Calculated properties

## PdPtTe2 (P-3m1), spin-orbit: if heavy
derived from Eliashberg theory (on r2SCAN's linear response, with PBEsol's spin-orbit correction) results
Jd (clean limit): 24 MA/cm²